First-principles data

Task: estimate the r2SCAN with spin-orbit coupling result for the lead silicide PbSi₃₁ (space group I4̄3m, No. 217).
Answer: inversion energy by r2SCAN (negative if inverted) 0.55 eV

Q: What does DFT-HSE06 give for B4As3P (space group Pmn21)?
A: The theoretical band gap is 1.68 eV.